Within PBEsol+DMFT, TiSb (P2_13, cubic) is found to have a largest persistent d-electron local moment in the paramagnet of 0.131 μ_B, a largest instantaneous d-shell magnetic moment of 1.674 μ_B and an effective mass enhancement of 1.199.

Within PBEsol+DMFT, Sc2Co3Ga (P6_3/mmc, hexagonal) is found to have a largest persistent d-electron local moment in the paramagnet of 0.492 μ_B, a largest instantaneous d-shell magnetic moment of 1.506 μ_B and an effective mass enhancement of 1.668.

Within PBEsol+DMFT, a Cd atom occupying a Mn lattice site (CdMn) in MnPtNi2N (P4/mmm, tetragonal) (1 in 8) is found to have a largest persistent d-electron local moment in the paramagnet of 3.645 μ_B and a largest instantaneous d-shell magnetic moment of 3.799 μ_B.

the Pd5Cu4 (110) surface (I4/mmm, tetragonal) (5.7 Å film) was studied in PBEsol+DMFT, where its largest persistent d-electron local moment in the paramagnet equals 0.044 μ_B, its largest instantaneous d-shell magnetic moment equals 0.598 μ_B and its effective mass enhancement equals 1.042.

Neutral interstitial Ge (Ge_i) in Mn2CrGeS6 (R3, rhombohedral) (30-atom cell) was studied in PBEsol+DMFT, where its largest persistent d-electron local moment in the paramagnet equals 2.900 μ_B and its largest instantaneous d-shell magnetic moment equals 3.193 μ_B.

MnRu5 (P2/m, monoclinic) was studied in PBEsol+DMFT, where its largest persistent d-electron local moment in the paramagnet equals 1.731 μ_B, its largest instantaneous d-shell magnetic moment equals 2.638 μ_B and its effective mass enhancement equals 2.049.

Within PBEsol+DMFT, Ni2P2O7 (C2/m) (remark: not the ground state) is found to have a largest persistent d-electron local moment in the paramagnet of 1.903 μ_B and a largest instantaneous d-shell magnetic moment of 1.928 μ_B.

Within PBEsol+DMFT, Al substituting for Ni (site 2 of 3) in MnFe5PdNi3 (P4mm) (16.7% Al) is found to have a largest persistent d-electron local moment in the paramagnet of 3.189 μ_B and a largest instantaneous d-shell magnetic moment of 3.463 μ_B.